hydroxylated (0001) surface of α-Al$_2$O$_3$ with a bridging OH density of 15.3 nm⁻², surface Al atom (bonded to 5 O, and to S of the adsorbate; 0.8 Å below the adsorbate-free surface's top heavy atom) beside the adsorbed product of the step OH* + EtSH → SEt* + H2O, at a coverage of 0.73/nm² | HSE06 ΔSCF on r2SCAN+rVV10 geometries (remark: its lab check passed, but had no case like this; the product may have lower forms) | core-level Al 2p3/2 binding-energy shift (relative to the substrate's own line) 0.22 eV